AlAgSiTe2Se2 (C2, #5), C2 configuration, 100% heteroatomic pairs by GGA-PBEsol -> average volume per atom 26.8 Å^3/atom
Nb4Se3S5 (P3m1, #156) by rev-vdW-DF2 (remark: doubtful: it includes the strain energy of another functional's geometry) -> E − E(Cm order, 58% unlike pairs) 1.482 meV/atom
Mn2Ti7 (C2/m, #12) by OFR2 -> average DOS within approximately ±0.2 eV of the Fermi level 0.970 states/eV per atom
Kr (Fm-3m, #225) by DFT-LDA -> absorption edge at α = 10 μm⁻¹ 7.591 eV, spectral reflectance at 589 nm 5.262 %, RI at 589 nm 1.595, optical constant k at λ = 589 nm 0.000, RI at 193 nm 1.810, optical constant k at λ = 193 nm 0.000; vs measured: Kr (solid, Fm-3m): refractive index 1.367 (at 589 nm, 67 K)
In2TeSe (P-6m2, #187) by vdW-DF2 (remark: doubtful: the k-points may have missed a band edge, or a crossing of bands) -> calculated band gap 0.21 eV
SrP (C2/m, #12) by r²SCAN (remark: doubtful) -> E_form -1.04 eV atom⁻¹
ScOF (Pmmn, #59) by r2SCAN+D3(BJ) (remark: doubtful) -> effective mass of electrons 1.90 m_0
RbPbP (P63mc), on the lattice of RbPbAs by MVS -> effective mass of electrons 0.27 m_0
In4MnMgSe8 (R3m, #160) by r²SCAN (remark: not the ground state) -> average DOS within approximately ±0.4 eV of the Fermi level 0.098 states/eV per atom, spin polarisation in the vicinity of the Fermi level 92.97 %, largest local magnetic moment (spin contribution) 4.502 Bohr magnetons
Sn2Ge2Si3 (R3m), +0.8% biaxial strain in the (0001) plane by SevenNet-l3i5 (machine-learned potential) -> energy relative to the unstrained structure 1.153 meV/atom, ⟨σ∥⟩ (tension positive) 0.910 GPa
In7P5As2 (I-4m2, #119) by MS-PBEl (remark: doubtful: it includes the strain energy of another functional's geometry) -> E_form -0.22 eV atom⁻¹
ZnAl4Sb4S (R3m), on the lattice of ZnAl4As4S by MVS (remark: doubtful) -> effective mass of electrons 0.28 m_0
MgCdS2 (I-42d, #122), same cell size and shape as PbMgS2 by MN15 -> calculated band gap 3.68 eV
MnRhCoAl (P-42m) by DFT-LDA -> total magnetic moment per atom 1.01 μB/atom
pyrochlore Sn2Bi2O7, (110) in-plane biaxial strain of -2% by HSE -> calculated direct band gap 4.173 eV, energy relative to the unstrained structure 11.03 meV/atom, ⟨σ∥⟩ (tension positive) -6.409 GPa
PbNbNO2 (P4/mmm), at 6 GPa by HSE -> calculated band gap 0.50 eV
VNbCr2O8 (Pmmm, #47), same cell size and shape as Ti2NbVO8 by GGA-PBEsol -> total magnetic moment per atom 0.50 μB/atom
AuAgZr6 (Pm-3, #200) by PET-MAD-S 1.6 (machine-learned potential) -> longitudinal sound speed in the polycrystalline material 4.260 km/s, polycrystalline shear wave velocity 2.139 km/s, Debye temperature (elastic) 258.4 K
MgPbS2 (P3m1, #156), pressurized to 2 GPa by PET-MAD-S 1.6 (machine-learned potential) -> average volume per atom 27.0 Å^3/atom
MgSc2Ir (P4/mmm) by HSEsol -> average DOS within approximately ±0.2 eV of the Fermi level 0.345 states/eV per atom, average vF 6.756 10⁵ m/s
Zn2AuCdY4 (Pmm2, #25), +2.25% (100) biaxial strain, out-of-plane dimension fixed by vdW-DF-cx -> calculated band gap 0.00 eV
Os2PuGe2 (I4/mmm, #139) by GGA-PBEsol -> average DOS within approximately ±0.2 eV of the Fermi level 1.982 states/eV per atom, spin polarisation in the vicinity of the Fermi level 72.11 %, largest local magnetic moment (spin contribution) 4.927 Bohr magnetons
GaIr4La2Ge3 (P-4m2, #115) by r2SCAN+SOC -> E_form -0.86 eV atom⁻¹
SnInO3 (P-31m, #162) by SevenNet-l3i5 (machine-learned potential) -> G_VRH 22.04 GPa, Young's modulus (Voigt–Reuss–Hill average) 59.78 GPa, elastic stiffness coefficient c11 137.5 GPa, elastic stiffness coefficient c12 56.67 GPa, elastic stiffness coefficient c13 41.02 GPa, elastic stiffness coefficient c33 89.70 GPa